Calculated properties

Calculations on ZrV3CN3 [Amm2] with PET-OMAD-S (machine-learned potential) yield a wavenumber of the lowest-lying optical phonon at the Brillouin zone centre (negative if imaginary) of -81.55 cm⁻¹.

With PET-MAD-S 1.6+D3(BJ) (machine-learned potential), we obtain for Fr2Cs2CuBr3 [Cmmm] an enthalpy of formation of -1.43 eV per atom.

With PET-OMat-S (machine-learned potential), we obtain for Y3LuZr2P6 [Amm2] an enthalpy of formation of -1.53 eV per atom.

Calculations on AlHf<sub>2</sub>Si<sub>2</sub> [No. 71] (+1.6% (010) biaxial strain) with DFT (PBEsol) yield an atomic volume of 16.7 Å³ per atom.

Calculations on BaRuFeS6 [P-6m2] with PBEsol+SOC yield an electronic density of states near the Fermi level (within about 0.2 eV) of 0.343 states/eV per atom.

With GW (G0W0@HSE06), we obtain for BiCo<sub>2</sub>SbZr<sub>2</sub> [No. 115] ((2+2) SL) a calculated band gap E<sub>g</sub> of 1.14 eV.

With rev-vdW-DF2, we obtain for Cd<sub>2</sub>MgPd<sub>3</sub>Zn<sub>2</sub> [No. 71] (remark: doubtful: it includes the strain energy of another functional's geometry) a mixing enthalpy with respect to Immm Mg<sub>3</sub>Pd<sub>3</sub>Zn<sub>2</sub> and Immm Cd<sub>3</sub>Pd<sub>3</sub>Zn<sub>2</sub> of -2.996 meV/atom.

With HISS, we obtain for TaZrC2 [P-6] an electronic density of states near the Fermi level (within about 0.4 eV) of 0.286 states/eV per atom.